DFT results

Compound; Space group; System; Method; Remark; Result
amorphous InGaZnO4 of low density (5.53 g/cm³); -; "Ga atom (bonded to 4 O; 3.75 Å from the defect) at an O vacancy (charge +2; the missing O was bonded to 1 Ga and 2 Zn; nearest metals Zn at 2.3 Å, Ga at 2.3 Å, Ga at 3.0 Å, Zn at 3.2 Å and Ga at 3.8 Å)"; r2SCAN meta-GGA; "such values missed their lab check; a learned potential made the glass; includes a lasting rearrangement of the glass"; "C_Q (e²qQ/h) of ⁷¹Ga -12.7 MHz; asymmetry η_Q of the quadrupole coupling tensor 0.77"
IrAl; Pm-3m, No. 221; N at a vacancy trap on the Ir sublattice, N adjacent to 4 Al and 1 Ir, including the cost of creating the Ir vacancy, relative to gas-phase N2 and pure iridium; PBEsol on rescaled r²SCAN geometries; "not checked against measurements; the real crystal is probably full of vacancies, unlike this ideal one"; "solution energy E_sol excluding zero-point energy 1.30 eV; solution energy E_sol with r²SCAN ZPE 1.33 eV"
clean Cu(111) surface; -; O atom (bonded to 2 H, and to Cu of the surface) of intact adsorbed H2O, areal coverage of 1.14 per square nanometer; RPBE ΔSCF on r²SCAN+rVV10 geometries; not checked against measurements; O 1s binding energy shift relative to O bonded to 2 H in gas-phase H2O, with the work function of the adsorbate-free surface added -2.14 eV
hydroxylated (-111) surface of monoclinic ZrO2 with 4.5 bridging OH groups per nm²; -; "surface Zr atom (bonded to 6 O, and to Cl of the adsorbate; 1.6 Å below the adsorbate-free surface's top heavy atom; one of 2 alike) beside the adsorbed product of the step O-H* + SiCl4 → O-SiCl3* + HCl, areal coverage of 0.75 per square nanometer"; r²SCAN ΔSCF on r²SCAN+rVV10 geometries; "its lab check passed, but had no case like this; its calibration, in a metal, may not carry over; the product may have lower forms; less sure for a transition metal in a compound"; E_B(Zr 3d5/2) (adsorbate-free surface E_vac = 0, calibrated to one experimental line) 186.09 eV
Sn in place of one Si atom 4.9 Å below the Ni/Si-terminated NiSi(111) surface; -; axes b < a < c; rev-vdW-DF2; -; "z(Sn) − z(top atoms of clean surface) -4.81 Å; shift of Sn from its lattice site 0.14 Å; d_min(Sn–Ni) 2.47 Å; d_min(Sn–Si) 2.79 Å; Bader charge of the tin atom 0.55 e; maximum host-atom displacement 0.30 Å"
gas-phase dissociation GaMe2(CH2tBu)⁻ → GaMe2 + CH2tBu⁻; -; -; ωB97M-V//ωB97X-D3(BJ); "not checked against measurements; the ion is at best metastable"; dissociation energy (T = 0 K) 2.90 eV
Cd_i in a-SiN:H ([H] = 20 at.%); -; charge state 0, averaged over the lowest-energy site in each cell; r²SCAN+rVV10 on r²SCAN geometries; "not checked against measurements; the glass is a bond-switching model; the glass settled further in some cells"; "E_sol (ref. bulk Cd) 1.12 eV; solution energy relative to a free Cd atom -0.21 eV"
clean Al(111) surface; -; "Mo atom (in Cl3MoO; bonded to O and 3 Cl, and to 3 Al of the surface) of the adsorbed product of the step MoOCl4 → MoOCl3* + Cl*, areal coverage of 0.91 per square nanometer"; RPBE ΔSCF on r²SCAN+rVV10 geometries; "its lab check passed, but had no case like this; its calibration, in a metal, may not carry over; the product may have lower forms; less sure for a transition metal in a compound"; BE(Mo 3d5/2) relative to the Fermi edge with single-line experimental calibration 228.67 eV